r2SCAN+rVV10 predicts that triclinic AgPSe4 (space group P-1) has a computed least direct gap slope with log volume of 1.03 eV and a hydrostatic bulk modulus of 11.4 GPa. r2SCAN+U gives orthorhombic KNa2FeO3 (space group Pnma) a computed least direct gap slope with log volume of -2.34 eV, a log moment slope with log volume of 0.08 and a hydrostatic bulk modulus of 60.3 GPa. r2SCAN+rVV10 gives monoclinic C8H7NO3S (space group P21/m) a computed least direct gap slope with log volume of 0.85 eV and a hydrostatic bulk modulus of 10.5 GPa. r2SCAN+rVV10 predicts that CaAl2Si2-type BaCd2As2 has a computed least direct gap slope with log volume of -3.33 eV and a hydrostatic bulk modulus of 52.9 GPa. DFT (r2SCAN) predicts that cubic Cs2LiIr(CN)6 (space group Fm-3m) has a computed least direct gap slope with log volume of 0.01 eV and a hydrostatic bulk modulus of 28.0 GPa. r2SCAN+rVV10 predicts that As2S3 (space group R-3m) has a computed least direct gap slope with log volume of 3.87 eV and a hydrostatic bulk modulus of 34.6 GPa. As measured, As2S3 (amorphous) has a bulk modulus of 13 GPa. DFT (r2SCAN) gives rhombohedral Li8ThSe6 (space group R-3) a computed least direct gap slope with log volume of 0.35 eV and a hydrostatic bulk modulus of 37.1 GPa. r2SCAN+U predicts that trigonal Ba3NiTa2O9 (space group P-3m1) has a computed least direct gap slope with log volume of -1.94 eV, a log moment slope with log volume of -0.06 and a hydrostatic bulk modulus of 154 GPa. r2SCAN+rVV10 predicts that C8H6O5Zn (space group C2/c) has a computed least direct gap slope with log volume of 4.99 eV and a hydrostatic bulk modulus of 18.4 GPa. DFT (r2SCAN) gives BaTiN2 (space group P4/nmm) a computed least direct gap slope with log volume of 0.94 eV and a hydrostatic bulk modulus of 105 GPa. DFT (r2SCAN) predicts that monoclinic SrHfF6 (space group P21/c) has a computed least direct gap slope with log volume of -3.21 eV and a hydrostatic bulk modulus of 50.0 GPa. r2SCAN+rVV10 predicts that hexagonal K6Na3GaSb4 (space group P63/mmc) has a computed least direct gap slope with log volume of -1.42 eV and a hydrostatic bulk modulus of 19.9 GPa.